HSE06-D3(BJ)//r²SCAN+rVV10 run on pristine mixed-dimer-terminated InP(001)-2×4, reaction Si2H6(g) → SiH3* + SiH3* (dissociative adsorption; SiH3 goes to the P atom and SiH3 to the In atom) at the two atoms of one dimer (bare In and bare P), lateral cell area of 2.77 nm² (remark: not checked against measurements) finished: energy change from the separated reactants to the product, at the best site located = -1.35 eV
r²SCAN+rVV10 run on hydroxylated m-ZrO2(001) (7.5 bridging OH nm⁻²), reaction O-H* + O-Ta(NMe2)4* → (O)2Ta(NMe2)3* + HNMe2 (later ligand exchange; following O-H* + Ta(NMe2)5 → O-Ta(NMe2)4* + HNMe2; the grafted Ta is bonded to two O of the surface), lateral cell size 1.07 nm² (remark: not checked against measurements) finished: ΔE_rxn,sep at the best site found = 0.72 eV, reaction energy with the products still adsorbed = -0.41 eV
RPBE//r²SCAN+rVV10 run on otherwise H-terminated AlN(0001), reaction C2H5* → H* + C2H4(g) (β-hydride elimination; the group's β H atom goes to a surface Al atom that is two bonds from its site) at two neighbouring top atoms (Al-C2H5 and Al-H), 75% H coverage of the top-layer atoms, lateral cell area 1.00 nm² (remark: not checked against measurements) finished: energy of reaction to the separated products = 1.22 eV, ΔE_rxn (adsorbed products, before desorption) = 0.91 eV, product desorption energy = 0.31 eV
RPBE//rev-vdW-DF2 run on N2O* dissociation to N2* + O* on CO/Rh(111) with 9.9 CO species/nm², lateral cell area: 1.01 nm² (remark: not checked against measurements) finished: ΔE of reaction with adsorbates at infinite separation = -1.39 eV